- ordered Mg0.5Zn0.5ZrBi in Imma, #74: optB86b-vdW (remark: doubtful: it includes the strain energy of another functional's geometry) ΔH_mix relative to MgZrBi (P4/nmm) and ZnZrBi (P4/nmm) 10.16 meV atom⁻¹